First-principles data

Within r²SCAN+rVV10, orthorhombic Sb2Se2S (space group No. 62) is found to have a mass density of 5.34 g/cm³, an energy relative to the most stable decomposition products of 7 meV/atom and an E_coh per atom of 3.11 eV per atom.
Within PBEsol+DMFT at 600 K with a fixed double counting, paramagnetic, tetragonal Cr5Co11Ga8 (space group No. 111) (double counting: fixed, kelvin: 600) is found to have a DMFT spectral gap in the paramagnetic state of 0.0 eV, a long-time local moment from DMFT of 2.10 Bohr magnetons and a DMFT local moment μ_loc (instantaneous) of 2.78 Bohr magnetons.
VSI (space group Pnma) was studied in r²SCAN+rVV10, where its volume equals 25.6 Å3/atom.
Within r2SCAN, rhombohedral NiIr3Sb12 (space group No. 148) is found to have a shear modulus μ of 58 GPa and a Young's modulus (Y) of 146 GPa.